Computed values

In2PdRu (space group P4/mmm); HSE06; computed band-gap energy: 0.00 eV
Sr2YBiO6 (space group Fm-3m); HSE06; computed band-gap energy: 4.06 eV
CdGe2Na6 (space group C2/m); HSE06; computed band-gap energy: 0.00 eV
GaNi2Sc2 (space group C2/c); r2SCAN; computed band-gap energy: 0.00 eV